Computed values

## Ti$_2$Mn$_2$CaSr$_3$O$_{12}$ [Cmm2]
r²SCAN+U results
density: 5.14 g/cm^3

## Ba$_3$SiBr$_2$ [Immm]
r²SCAN+rVV10 results
calculated energy gap: 0.00 eV

## Sn$_4$Au$_3$ScSr$_2$ [P-4m2]
r2SCAN meta-GGA results
abs(C$_Q$) for Sc: 6.88 MHz
frequency of the uppermost Sc NQR line: 1.48 MHz

## Al$_2$InY [P4/mmm]
r2SCAN meta-GGA results
avg. Im ε$_{inter}$ for λ from 800 to 2500 nm: 15